Simulation summary

Sn substituting for Al at the Σ5 (310)[001] symmetric tilt grain boundary in θ-CuAl2 (1.1 solute atoms per nm²) was studied in RPBE (remark: not checked against measurements; may include another fault beside the boundary), where its segregation energy from the same sort of site in bulk CuAl2 (negative if bound) at the most stable site equals -0.26 eV.